Simulation summary

According to HSE06 on r2SCAN+rVV10 geometries, wurtzite GaN co-doped with Zn (12.5% of cation sites) and Sn (12.5% of cation sites) (stress-free, one quasi-random Ga36Zn6Sn6N48 cell, lowest unconstrained path found for polarization reversal in 48 formula units) (remark: not checked against measurements) has an energy barrier for polarization reversal of 98.6 meV per formula unit.